Computed values

Crystal; Functional; Remark; Result
Cu self-diffusion along the Σ11 (332)[1-10] symmetric tilt grain boundary in fcc Cu; DFT (r2SCAN); this method missed its lab check; "activation energy for diffusion along [1-10] (including any defect formation energy) 1.15 eV; activation energy for diffusion along [11-3] (including any defect formation energy) 1.45 eV; activation energy in the easiest direction minus the bulk value -0.81 eV"
grain boundary diffusion of Ge along the Σ5 (210)[001] symmetric tilt grain boundary in fcc Al; DFT (r2SCAN); this method missed its lab check; "activation energy for diffusion along [001] (including any defect formation energy) 0.70 eV; activation energy for diffusion along [1-20] (including any defect formation energy) 1.00 eV; activation energy in the easiest direction minus the bulk value -0.67 eV; effective boundary activation energy with segregation, Qgb + E_seg, minus the bulk activation energy (lowest-Q direction) -1.08 eV"
in-plane O diffusion in the Σ5 (210)/[001] symmetric tilt GB of BCC Mo; DFT (r2SCAN); this method missed its lab check; "activation energy for diffusion along [001] (including any defect formation energy) 0.82 eV; activation energy for diffusion along [1-20] (including any defect formation energy) 1.74 eV"
C diffusion along the Σ5 (310)[001] symmetric tilt grain boundary in fcc Ag; DFT (r2SCAN); this method missed its lab check; "activation energy for diffusion along [001] (including any defect formation energy) 0.47 eV; activation energy for diffusion along [1-30] (including any defect formation energy) 0.79 eV; activation energy in the easiest direction minus the bulk value -0.38 eV; effective boundary activation energy with segregation, Qgb + E_seg, minus the bulk activation energy (lowest-Q direction) -0.93 eV"
diffusion of N along the (11-21)[1-100] symmetric tilt GB in hcp Ru; DFT (r2SCAN); this method missed its lab check; "activation energy for diffusion along [1-100] (including any defect formation energy) 0.90 eV; activation energy for diffusion along [11-2-6] (including any defect formation energy) 0.90 eV; activation energy in the easiest direction minus the bulk value -0.10 eV; effective boundary activation energy with segregation, Qgb + E_seg, minus the bulk activation energy (lowest-Q direction) -0.65 eV"
Cr grain boundary diffusion along the Σ9 (221)[1-10] symmetric tilt boundary in fcc Au; DFT (r2SCAN); this method missed its lab check; "activation energy for diffusion along [1-10] (including any defect formation energy) 0.98 eV; activation energy for diffusion along [11-4] (including any defect formation energy) 1.01 eV"